Computed values

We ran r2SCAN+U on Zn₃CuK₄F₁₂ [I4/mmm] and found that its closest Cu–F contact distance is 1.91 Å, its closest Zn–F contact distance is 2.00 Å and its closest K–F contact distance is 2.85 Å.